First-principles data

Sr3NbFe2O9 in P-3m1, neutral Nb-on-Sr antisite (site 2 of 2), 45-atom cell / r²SCAN / average displacement of first-nearest-neighbor atoms away from the defect site: -0.144 angstrom / displacement d_max of the most displaced host atom: 0.927 angstrom
Fe9O10 in P-1, No. 2, neutral O vacancy (site 4 of 5), supercell of 38 atoms / r²SCAN (remark: not the ground state) / average displacement of first-nearest-neighbor atoms away from the defect site: -0.222 angstrom / displacement d_max of the most displaced host atom: 0.463 angstrom
AuSn3Te4 in R3m, No. 160, neutral antisite Te on the Sn sublattice (site 1 of 3), supercell of 32 atoms / r²SCAN / average displacement of first-nearest-neighbor atoms away from the defect site: 0.016 angstrom / displacement d_max of the most displaced host atom: 0.184 angstrom
HfSn3S8 in Pm, No. 6, neutral Sn vacancy (site 1 of 3), supercell of 24 atoms / r²SCAN+D3(BJ) / average displacement of first-nearest-neighbor atoms away from the defect site: -0.275 angstrom / displacement d_max of the most displaced host atom: 1.303 angstrom
Y4AuAg3 in P4/mmm, No. 123, neutral Ag vacancy (site 1 of 2), supercell of 32 atoms / r²SCAN / average displacement of first-nearest-neighbor atoms away from the defect site: -0.039 angstrom / displacement d_max of the most displaced host atom: 0.160 angstrom
In5AlP5As in Pm, neutral In vacancy (site 1 of 5), 24-atom cell / r²SCAN / average displacement of first-nearest-neighbor atoms away from the defect site: -0.688 angstrom / displacement d_max of the most displaced host atom: 2.340 angstrom
Hf3ZrS2Se6 in Cm, No. 8, neutral Se vacancy (site 1 of 4), supercell of 36 atoms / r²SCAN+D3(BJ) / average displacement of first-nearest-neighbor atoms away from the defect site: 0.363 angstrom / displacement d_max of the most displaced host atom: 0.366 angstrom
ScHf2Al9 in P4/mmm, neutral Hf-on-Al antisite (site 3 of 4), 24-atom cell / r²SCAN / average displacement of first-nearest-neighbor atoms away from the defect site: 0.011 angstrom / displacement d_max of the most displaced host atom: 0.044 angstrom
InGaSb2 in R3m, No. 160, neutral antisite Ga on the In sublattice (site 2 of 2), supercell of 32 atoms / r²SCAN / average displacement of first-nearest-neighbor atoms away from the defect site: -0.119 angstrom / displacement d_max of the most displaced host atom: 0.159 angstrom
CaBi2O6 in P-31m, No. 162, neutral Bi vacancy, supercell of 27 atoms / r²SCAN / average displacement of first-nearest-neighbor atoms away from the defect site: -0.306 angstrom / displacement d_max of the most displaced host atom: 0.943 angstrom
BaCa2Br6 in P-31m, neutral Ba-on-Ca antisite, 27-atom cell / HSE06 / average displacement of first-nearest-neighbor atoms away from the defect site: 0.256 angstrom / displacement d_max of the most displaced host atom: 0.285 angstrom
CaScAsO in Pmma, No. 51, neutral antisite As on the Sc sublattice, supercell of 32 atoms / r²SCAN / average displacement of first-nearest-neighbor atoms away from the defect site: 0.098 angstrom / displacement d_max of the most displaced host atom: 0.098 angstrom
Pb3CdSn2Te6 in Pm, No. 6, neutral Te vacancy (next to 2 Cd, 2 Pb and 2 Sn), supercell of 24 atoms / PBEsol / average displacement of first-nearest-neighbor atoms away from the defect site: -0.048 angstrom / displacement d_max of the most displaced host atom: 0.350 angstrom
Zn4SSe2Te in I-4, No. 82, neutral antisite Zn on the S sublattice, supercell of 32 atoms / r²SCAN / average displacement of first-nearest-neighbor atoms away from the defect site: 0.107 angstrom / displacement d_max of the most displaced host atom: 0.154 angstrom
In5Al3Sb8 in Cm, neutral Sb vacancy (site 6 of 8), 48-atom cell / r²SCAN / average displacement of first-nearest-neighbor atoms away from the defect site: -0.543 angstrom / displacement d_max of the most displaced host atom: 0.575 angstrom
MnFeSi2 in P4/mmm, neutral Si vacancy, 32-atom cell / r²SCAN / average displacement of first-nearest-neighbor atoms away from the defect site: -0.043 angstrom / displacement d_max of the most displaced host atom: 0.118 angstrom
MgZnGa4O8 in R3m, No. 160, neutral antisite Ga on the Mg sublattice, supercell of 56 atoms / r²SCAN / average displacement of first-nearest-neighbor atoms away from the defect site: -0.061 angstrom / displacement d_max of the most displaced host atom: 0.065 angstrom
TiWRu3Co3 in P4mm, neutral Ti-on-Co antisite (next to 6 Co, 2 Ru, 2 Ti and 2 W), 32-atom cell / r²SCAN / average displacement of first-nearest-neighbor atoms away from the defect site: 0.063 angstrom / displacement d_max of the most displaced host atom: 0.175 angstrom
KLuO2 in R-3m, No. 166, neutral antisite Lu on the K sublattice, supercell of 28 atoms / r²SCAN / average displacement of first-nearest-neighbor atoms away from the defect site: -0.111 angstrom / displacement d_max of the most displaced host atom: 0.113 angstrom
W5MoN6 in P3m1, No. 156, neutral N vacancy (site 3 of 6), supercell of 48 atoms / r²SCAN / average displacement of first-nearest-neighbor atoms away from the defect site: -0.108 angstrom / displacement d_max of the most displaced host atom: 0.124 angstrom
KInSbH in R3m, No. 160, neutral Sb vacancy, supercell of 52 atoms / r²SCAN / average displacement of first-nearest-neighbor atoms away from the defect site: -0.556 angstrom / displacement d_max of the most displaced host atom: 0.567 angstrom
NbVC in C2/m, No. 12, neutral antisite Nb on the vanadium sublattice, supercell of 36 atoms / r²SCAN / average displacement of first-nearest-neighbor atoms away from the defect site: 0.044 angstrom / displacement d_max of the most displaced host atom: 0.067 angstrom
YPd4Sb2 in P4_2/mnm, No. 136, neutral Pd vacancy, supercell of 28 atoms / r²SCAN / average displacement of first-nearest-neighbor atoms away from the defect site: -0.069 angstrom / displacement d_max of the most displaced host atom: 0.168 angstrom
VMo2NbSe8 in P-6m2, No. 187, neutral Se vacancy (site 1 of 4), supercell of 36 atoms / rVV10 / average displacement of first-nearest-neighbor atoms away from the defect site: 0.068 angstrom / displacement d_max of the most displaced host atom: 0.164 angstrom